Calculated properties

[r2SCAN+U] Mn3O6H in Pmn21: volumetric mass density = 4.88 g cm⁻³, energy above the convex hull of competing phases = 28 meV/atom, total DOS at the Fermi energy = 0.17 per eV per atom
[DFT (PBE)] LuBaCsI6 in R3: volumetric mass density = 4.06 g cm⁻³, crystal binding energy relative to isolated atoms = 3.15 eV atom⁻¹
[r2SCAN meta-GGA] Sn2TlFrPo6 in P1: volumetric mass density = 7.18 g cm⁻³, energy above the convex hull of competing phases = 41 meV/atom
[vdW-DF3-opt2] IrAgO2 in R-3m: volumetric mass density = 10.32 g cm⁻³
[r2SCAN meta-GGA] TaZrGdB6 in P63/mmc: volumetric mass density = 8.74 g cm⁻³, crystal binding energy relative to isolated atoms = 6.88 eV atom⁻¹, total DOS at the Fermi energy = 0.10 per eV per atom
[r2SCAN meta-GGA] CoRa3O4 in R-3c: volumetric mass density = 8.19 g cm⁻³, crystal binding energy relative to isolated atoms = 4.83 eV atom⁻¹
[r2SCAN meta-GGA] PdRuNi2Mn4 in I4/mmm: volumetric mass density = 8.71 g cm⁻³, energy above the convex hull of competing phases = 69 meV/atom, crystal binding energy relative to isolated atoms = 4.32 eV atom⁻¹, total DOS at the Fermi energy = 0.70 per eV per atom
[DFT (PBE)] KFeO4Se in P1: volumetric mass density = 3.53 g cm⁻³, crystal binding energy relative to isolated atoms = 4.18 eV atom⁻¹
[r2SCAN meta-GGA] OsMgLaPbO6 in R3: volumetric mass density = 8.73 g cm⁻³, crystal binding energy relative to isolated atoms = 5.60 eV atom⁻¹
[r2SCAN+U+rVV10] Mn2MoBr7 in P2/c: volumetric mass density = 3.93 g cm⁻³, energy above the convex hull of competing phases = 40 meV/atom
[r2SCAN+rVV10] zircon ThGeO4: volumetric mass density = 7.14 g cm⁻³, crystal binding energy relative to isolated atoms = 6.71 eV atom⁻¹; vs experiment: density 7.16 g/cm³ (zircon (β), X-ray density)
[r2SCAN+U] VCoCuBa3O8 in Cm: volumetric mass density = 5.54 g cm⁻³, energy above the convex hull of competing phases = 74 meV/atom
[r2SCAN meta-GGA] AuSrF in P4/nmm: volumetric mass density = 8.09 g cm⁻³, energy above the convex hull of competing phases = 91 meV/atom, crystal binding energy relative to isolated atoms = 4.46 eV atom⁻¹
[r2SCAN meta-GGA] BaSCNCl in P21/m: volumetric mass density = 3.25 g cm⁻³, energy above the convex hull of competing phases = 80 meV/atom, crystal binding energy relative to isolated atoms = 5.05 eV atom⁻¹
[r2SCAN meta-GGA] PdNiGe2 in P21/m: volumetric mass density = 8.73 g cm⁻³, energy above the convex hull of competing phases = 16 meV/atom, crystal binding energy relative to isolated atoms = 4.45 eV atom⁻¹, total DOS at the Fermi energy = 0.35 per eV per atom
[DFT (PBE)] BaSrAg2As2 in P-3m1: volumetric mass density = 6.09 g cm⁻³, energy above the convex hull of competing phases = -1 meV/atom, crystal binding energy relative to isolated atoms = 3.22 eV atom⁻¹, total DOS at the Fermi energy = 0.004 per eV per atom
[r2SCAN meta-GGA] RhSc2Si2 in Immm: volumetric mass density = 4.91 g cm⁻³, energy above the convex hull of competing phases = 69 meV/atom, crystal binding energy relative to isolated atoms = 5.56 eV atom⁻¹, total DOS at the Fermi energy = 0.75 per eV per atom
[r2SCAN+rVV10] PdSeS in P21: volumetric mass density = 5.85 g cm⁻³, energy above the convex hull of competing phases = 13 meV/atom, crystal binding energy relative to isolated atoms = 3.72 eV atom⁻¹
[r2SCAN meta-GGA] Mn4CoNiPt2 in P4/mmm: volumetric mass density = 10.99 g cm⁻³, crystal binding energy relative to isolated atoms = 4.68 eV atom⁻¹, total DOS at the Fermi energy = 0.17 per eV per atom
[r2SCAN+rVV10] Nb3SeCl7 in P3m1: volumetric mass density = 3.99 g cm⁻³, energy above the convex hull of competing phases = -54 meV/atom, crystal binding energy relative to isolated atoms = 4.54 eV atom⁻¹
[r2SCAN+rVV10] SrBiCuOSe2 in P21/m: volumetric mass density = 6.89 g cm⁻³, energy above the convex hull of competing phases = 0 meV/atom, crystal binding energy relative to isolated atoms = 4.14 eV atom⁻¹
[rev-vdW-DF2] S3O4Cl4 in P1: volumetric mass density = 1.97 g cm⁻³
[r2SCAN meta-GGA] Np2SrO6 in C2/c: volumetric mass density = 8.91 g cm⁻³, energy above the convex hull of competing phases = 63 meV/atom, crystal binding energy relative to isolated atoms = 6.41 eV atom⁻¹
[r2SCAN meta-GGA] Ce3Pt2 in R-3: volumetric mass density = 10.11 g cm⁻³, energy above the convex hull of competing phases = 0 meV/atom, crystal binding energy relative to isolated atoms = 5.63 eV atom⁻¹, total DOS at the Fermi energy = 1.25 per eV per atom